DFT results

With TASK, we obtain for F-decorated O vacancy near the interface of amorphous ZrO$_{2}$ on amorphous Al$_{2}$O$_{3}$ (within non-crystalline Al$_{2}$O$_{3}$, 0.1 Å from interface no. 1) (remark: one site in one model; the same calculation in HSE06 missed its lab check) a trap energy E$_{T}$ − E$_{V}$ for the +1/0 transition, with respect to the a-ZrO$_{2}$ valence band of 4.23 eV.